Simulation summary

Crystal; Space group; Case; Method; Remark; Workfunction [eV]
Sr2CuO2ClI(100) surface; I4mm; film 5.9 angstroms in thickness; PBEsol; -; 4.07
MoFe2Al(110) surface; Fm-3m; film 4.1 angstroms in thickness; r²SCAN; "not the ground state; doubtful"; 4.77